Computed values

* L10 PtZn (P4/mmm), (101) surface: DFT (PBEsol) γ_surf 1.56 J/m^2
* MnGaN2(120) surface (Pna2_1): r2SCAN meta-GGA (remark: may be polar) γ_surf 1.46 J/m^2